DFT results

Be2YNbSi2 (P-3m1, No. 164), (11-20) surface plane, 3.7 Å thick film by r²SCAN → surface energy per unit area 2.03 J m⁻²
Zr6CN3 (R3, No. 146), O_N (site 3 of 3), 1 out of 12 by r²SCAN → ΔE_sub -2.08 eV
Na4SeSO8 (F222, No. 22), Cl_O (4-fold site), 1 out of 16 by r2SCAN+D3(BJ)-ATM (remark: doubtful: it includes the strain energy of another functional's geometry) → ΔE_sub 1.63 eV
GeSi2N4 (P21/m), neutral Si vacancy (site 2 of 2), 28-atom cell by GGA-PBEsol → mean outward relaxation of the nearest neighbours around the defect 0.101 Å, largest displacement of a host atom 0.191 Å
KFeSe2 (C2, No. 5), neutral Va_K, 32-atom supercell, elemental reference states by SevenNet-l3i5 (machine-learned potential) → energy of formation 2.19 eV
clausthalite (PbSe), (001) surface plane, 12.4 Å thick film by HSE → computed minimum direct band gap 1.544 eV; vs experiment: bulk PbSe (rocksalt, Fm-3m): smallest direct gap = 0.29 eV (300 K)
YAuZn4 (P6/mmm, No. 191), (11-20) surface plane, 8.8 Å thick film by GGA-PBE → surface energy per unit area 0.97 J m⁻²
Fe2Co3Ga (P4/mmm, No. 123), (110) surface plane, 4.0 Å thick film by GGA-PBEsol → spin polarization near the Fermi level -62.97 %, maximum atom-resolved spin moment 2.742 μ_B